Computed values

According to GGA-PBEsol, Ta6O (#12) (-1% isotropic strain within the (001) plane) has a d_max from Ta to its first coordination shell of 2.236 angstrom and an ε⊥ (normal to the (001) plane) of 1.028 %.

At the GGA-PBEsol level, TiSiC2 (P3m1) (-1.6% uniaxial strain along [11-20]) (remark: doubtful) shows a hole eff. mass (directional harmonic avg.) of 1.603 m_0.

At the GGA-PBEsol level, tetragonal perovskite PbTiO3 (+1.5% [110] uniaxial strain) shows an energy difference ΔE with respect to the unstrained lattice of 1.605 meV atom⁻¹ and an axial stress under uniaxial loading (tensile positive) of 2.678 GPa.

According to SevenNet-0 (machine-learned potential), MgHgSeTe (R3m) has a stiffness matrix element C44 of 11.56 GPa.